DFT results

DFT (r2SCAN) gives N on Te's site next to interstitial H in ZnTe (F-43m) (charge 0, C3v symmetry, atom: the defect's H, with 1 N as neighbours) a largest principal self-force constant with all other atoms frozen of 38.9 eV/Å², an on-site force constant along the intermediate principal axis (all other atoms fixed) of 2.56 eV/Å², a smallest eigenvalue of the on-site force-constant matrix with all other atoms held fixed of 2.55 eV/Å² and a decrease in harmonic zero-point energy on replacing hydrogen with deuterium of 86 meV.

DFT (PBEsol) predicts that carbon diffusing interstitially in hcp Co (P6₃/mmc) (path: the lowest for long-range travel within one plane) has a diffusion barrier of 1.45 eV.